Simulation summary

* AgC₄N₃ (silver tricyanomethanide) (space group #46), under biaxial strain of -0.8% in the (010) plane: rev-vdW-DF2 computed lowest direct band-gap energy E_dir 3.379 eV
* rutile MoO2 (space group P42/mnm): PBEsol+SOC (remark: doubtful: the cells may differ in a second way, such as a distortion that only some of them made, so their differences needn't come from the stated change) magnetic moment per atom 0.6 μ_B/atom
* Mo₂W₆V₃ (space group #12): HSE ΔHf -0.1 eV per atom
* GaAgCuBO₄ (space group #82), lattice fixed to that of NaAgGaBO₄: r²SCAN mean nearest-neighbor separation 1.751 Å, average nearest-neighbor distance at the 4-coordinate Cu site 2.201 Å
* Nb₃Al (triniobium aluminide) (space group #123), [110]–[001] shear strain: +1.5%: GGA-PBEsol (remark: doubtful) average electron speed at the Fermi level 3.536 10⁵ m/s
* HfBaSe₃ (space group #194): GGA-PBEsol volume 27 Å^3/atom
* Bi₂CaSr₂ (space group #36): DFT-LDA (remark: doubtful: the gap is so narrow that the bands may be inverted) directionally averaged hole effective mass (harmonic mean) 0.112 m₀
* AlAu₆Y₂ (space group #12): r²SCAN mean first-shell distance at the Au site 3.016 Å
* BeMg2Se2Te (space group P3m1): r²SCAN ΔHf -1.1 eV per atom
* CoNiK₂H₆ (space group #164): MACE-MPA-0 (machine-learned potential) C44 5.33 GPa, νH 0.285, longitudinal wave velocity of the polycrystalline aggregate 4.406 km/s, polycrystalline transverse sound velocity 2.416 km/s, Debye temperature (elastic) 344.4 K
* CdZnNi₂Mg₄Ba₂ (space group #99): r2SCAN+rVV10 computed energy band gap 0.0 eV
* CrVO4-type PVO4 (space group Cmcm), spins up-down-up-down: GGA-PBEsol mean nearest-neighbor separation 1.607 Å
* Ni3S4 (space group Fd-3m), at 4 GPa: GGA-PBEsol electronic DOS in a window of about ±0.4 eV centered on the Fermi energy 0.598 states/eV per atom
* PbSrCu₂Lu₂S₆ (space group #38): AM05 ΔHf -1.5 eV per atom
* CdIn₂SrCl₆ (space group #146): PET-OMAD-S (machine-learned potential) volume 30 Å^3/atom
* C₈H₉NSe (space group #2): HSE06+D3 computed lowest direct band-gap energy E_dir 3.134 eV